Computed values

Compound, Space group, Functional, Result
Rb3AgHg2F9, P-3m1, r²SCAN, occupation n_2p per F atom 5.7; occupied F 2p band center relative to the Fermi level -3.67 eV
C12H12F4I2N2, P-1, r2SCAN+rVV10, occupation n_2p per C atom 2.7; centre of gravity of the occupied C 2p states with respect to the top of the valence band -5.82 eV; occupation n_1s per H atom 0.7; centre of gravity of the occupied H 1s states with respect to the top of the valence band -5.89 eV; occupation n_2p per N atom 3.5; centre of gravity of the occupied N 2p states with respect to the top of the valence band -4.90 eV
MnPd3In2, Cmmm, r²SCAN, occupation n_5p per In atom 2.2; occupied In 5p band center relative to the Fermi level -3.73 eV
CuAu3Zn, C2/c, r²SCAN, occupation n_3d per Cu atom 9.8; occupied Cu 3d band center relative to the Fermi level -2.60 eV; occupation n_5d per Au atom 9.8; occupied Au 5d band center relative to the Fermi level -4.82 eV; occupation n_3d per Zn atom 10; occupied Zn 3d band center relative to the Fermi level -7.81 eV